When O interstitial at the asymmetric 70° (10 -6 -4 1)/(8 -6 -2 -9) grain boundary in hcp Ru (MLFF-screened site, rank 1 out of 137 counting from the most stable, areal solute concentration 0.99 atoms/nm²) is calculated with RPBE (remark: not checked against measurements), the segregation energy from its most stable site in bulk Ru (negative if bound) is -2.46 eV.